DFT results

wurtzite aluminum nitride, Ni interstitial ($\mathrm{Ni_{i}}$)
functional: r²SCAN with HSE06 band edges
remark: a lower state may be missing; a further charge may be stable
maximum stable charge state, q$_{max}$: 2 e

Zr + Re system (two neutral atoms in free space), pair potential normalized to the Coulomb repulsion of the bare nuclei, lowest electronic state obtained
functional: scalar-relativistic r²SCAN
remark: not checked against measurements; r2SCAN's free Zr atom has a configuration that isn't the lowest in CCSD(T); lacks spin-orbit coupling, which matters here
screening function Φ(R = 1.1 Å): 0.00334
screening function Φ(R = 1.2 Å): 0.00217
screening function Φ(R = 1.3 Å): 0.00136
screening function Φ(R = 1.4 Å): 0.000805
screening function Φ(R = 1.5 Å): 0.000427
screening function Φ(R = 1.6 Å): 0.000179